Compound; Symmetry; Case; Functional; Remark; Result
TaZr₅N₆; Pm; point defect As(N) (next to 1 Ta and 5 Zr), 1/12 substitution; PBEsol; -; electronic density of states near the Fermi level (within about 0.4 eV) 0.331 states/eV per atom
BiIrTh (110); F4̄3m; film thickness 7.2 Å; PET-MAD-S 1.6+D3(BJ) (machine-learned potential); -; surface energy 1.31 J m⁻²
AuRuNb₆; Pm3̄; point defect Ag(Au), 1/4 substitution; rev-vdW-DF2; doubtful: it includes the strain energy of another functional's geometry; ΔE_sub 1.40 eV
RuCoYGe₂; I4̄m2; -; rMGGAC; -; electronic density of states near the Fermi level (within about 0.2 eV) 0.403 states/eV per atom